First-principles data

## Y-Cu-Ga compound YCu₂Ga₃ [C2/m, no. 12], (010) facet
r2SCAN+rVV10 results
E_vac − E_F: 4.2 eV

## Ca2HfO4 [Pbam]
the study of doping limits (r2SCAN, against HSE06's band edges) results
E_C − E_F at the n-type doping limit: 0.25 eV
lowest Fermi level attainable by p-type doping, referenced to the VBM: 1.47 eV
lower of the n-type and p-type doping limits: 0.25 eV